DFT results

compound; space group; system; observed; method; calculated band gap [eV]
ordered Si1.5Ge1.5N4; Cc; sheared by +1.8% between the [001] and [010] axes; -; r2SCAN+rVV10; 4.07
InGa3As2Sb2; Cmm2; +2% biaxial strain in the (001) plane; -; B3LYP; 0.71
BPO4; P1; biaxially strained by -2% in the (001) plane; -; PBE+D3(BJ); 5.43
SiO2; C2; sheared by +1.2% between the [100] and [010] axes; unstrained SiO2 (hexagonal, P3121): band gap = 8.9 eV (direct); PBE0@PBE; 8.31
AlBN2; Pmm2; at 1 GPa; -; HSE06@PBE; 3.68
Al6N5As; P3m1; -; -; GGA-PBE; 0.00
Sn2ZrS6; P-3m1; with the lattice vectors of Sn2PtS6; -; RPBE; 0.58
Ti2VPtSi4; Pm; under 4 GPa pressure; -; GGA-PBEsol; 0.00